## 4H-SiC, Se substitutional on C (Se_C), C_h site, net magnetic moment 1 μB when the charge is +1 and 0 μB when it is 0
HISS + one-dimensional multiphonon theory with HSE06 coupling results
remark: from an extrapolated curve; near or past the s-wave limit, so it only shows fast capture; such values missed their lab check badly, and real capture can be far faster
direct multiphonon capture cross-section at 300 K (electron capture at charge +1): 2.8e-13 cm²

## monoclinic HfO2 [P21/c], Nb on Hf's site next to a vacancy of O, on the O site with 4 Hf neighbours at a mean 2.20 Å, net spin 0 μB at charge +1 and 1 μB at charge 0
HISS + one-dimensional multiphonon theory with HSE06 coupling results
remark: other routes probably dominate; such values missed their lab check badly, and real capture can be far faster
direct multiphonon capture cross-section at 300 K (electron capture at charge +1): 3.5e-18 cm²

## GaN, defect pair of a Mn substitutional on Ga and a Ga vacancy defect (Mn_Ga–Vac_Ga), total spin moment of 5 μB in the 0 charge state and 4 μB in the -1 charge state
HISS + one-dimensional multiphonon theory with HSE06 coupling results
remark: the spin is unsure; from an extrapolated curve; other routes probably dominate; such values missed their lab check badly, and real capture can be far faster
direct multiphonon capture cross-section at 300 K (hole capture at charge -1): 1.7e-18 cm²

## β-Si₃N₄, Ge substitutional on N (Ge_N), 3-coordinate N site, mean N–Si bond length 1.73 Å, spin-only moments 0 μB (charge +1) and 1 μB (charge 0)
HSE06 + one-dimensional multiphonon theory results
remark: one charge is never the lowest (negative U); from an extrapolated curve; other routes probably dominate; depends on where the coupling is taken; such values missed their lab check badly, and real capture can be far faster
direct multiphonon capture cross-section at 300 K (electron capture at charge +1): 4.9e-15 cm²
direct multiphonon capture cross-section at 150 K (electron capture at charge +1): 5e-15 cm²
direct multiphonon capture cross-section at 450 K (electron capture at charge +1): 6.1e-15 cm²
direct multiphonon capture coefficient at 300 K (electron capture at charge +1): 6.7e-08 cm³/s
activation energy of the capture cross-section near 300 K (electron capture at charge +1): 0.01 eV

## diamond cubic Si [Fd-3m], interstitial B, net spin 1 μB at charge 0 and 0 μB at charge -1
HSE06 + one-dimensional multiphonon theory results
remark: one charge is never the lowest (negative U); from an extrapolated curve; other routes probably dominate; such values missed their lab check badly, and real capture can be far faster
direct multiphonon capture cross-section at 300 K (hole capture at charge -1): 6.4e-19 cm²
direct multiphonon capture cross-section at 150 K (hole capture at charge -1): 1.1e-20 cm²
direct multiphonon capture cross-section at 450 K (hole capture at charge -1): 7.2e-18 cm²
direct multiphonon capture coefficient at 300 K (hole capture at charge -1): 9.9e-12 cm³/s
activation energy of the capture cross-section near 300 K (hole capture at charge -1): 0.16 eV

## zinc blende Si₀.₅Ge₀.₅, Ni substitutional on Si (Ni_Si), ordered compound, not a random alloy, M_tot(q = -1) = 1 μB, M_tot(q = -2) = 2 μB
HSE06 + one-dimensional multiphonon theory results
remark: the spin is unsure; other routes probably dominate; such values missed their lab check badly, and real capture can be far faster
direct multiphonon capture cross-section at 300 K (electron capture at charge -1): 5.9e-20 cm²
direct multiphonon capture cross-section at 150 K (electron capture at charge -1): 2.1e-22 cm²
direct multiphonon capture cross-section at 450 K (electron capture at charge -1): 8.7e-19 cm²
direct multiphonon capture coefficient at 300 K (electron capture at charge -1): 1.2e-12 cm³/s
activation energy of the capture cross-section near 300 K (electron capture at charge -1): 0.19 eV

## beta-Ga₂O₃ [No. 12], Ag substitutional on Ga (Ag_Ga), 6-coordinate Ga site, mean Ga–O bond length 2.00 Å, spin-only moments 2 μB (charge 0) and 1 μB (charge -1)
HSE06 + one-dimensional multiphonon theory results
remark: from an extrapolated curve; depends on where the coupling is taken; such values missed their lab check badly, and real capture can be far faster
direct multiphonon capture cross-section at 300 K (electron capture at charge 0): 7.9e-18 cm²
direct multiphonon capture cross-section at 150 K (electron capture at charge 0): 4.9e-18 cm²
direct multiphonon capture cross-section at 450 K (electron capture at charge 0): 1.5e-17 cm²
direct multiphonon capture coefficient at 300 K (electron capture at charge 0): 1.8e-10 cm³/s
activation energy of the capture cross-section near 300 K (electron capture at charge 0): 0.03 eV

## α-quartz SiO₂ [No. 154], defect pair of an As substitutional on Si and an O vacancy defect (As_Si–Vac_O), total spin moment of 1 μB in the 0 charge state and 0 μB in the -1 charge state
HISS + one-dimensional multiphonon theory with HSE06 coupling results
remark: depends on where the coupling is taken; such values missed their lab check badly, and real capture can be far faster
direct multiphonon capture cross-section at 300 K (electron capture at charge 0): 6.3e-16 cm²